DFT results

bare Cu(111) vs. a-SiO<sub>2</sub> (4.1 OH/nm²), initial uptake of HfI4 after the inhibitor butanethiol (100 Pa; a layer with a one-molecule gap in each cell wherever it stays), precursor at 10 Pa by transition-state theory on optB88-vdW//r²SCAN+rVV10 (no better than guessing on published processes) (remark: r2SCAN+rVV10 missed its lab check on sticking probabilities; first steps on ideal surfaces, not a film's selectivity; one patch of a glass that a learned potential made; the limits are for a further step that takes 1 s or no time; the reference surface relaxed to a lower form; the slab has a lower form; this approach missed its lab check on selectivity; uptake on Cu(111) is rough) -> lower limit of log10 of the uptake rate on Cu(111) over that on SiO2 (150 °C) -19.6, lower limit of log10 of the uptake rate on Cu(111) over that on SiO2 (250 °C) -19.1, upper limit of log10 of the uptake rate on Cu(111) over that on SiO2 (150 °C) -12.6, upper limit of log10 of the uptake rate on Cu(111) over that on SiO2 (250 °C) -11.3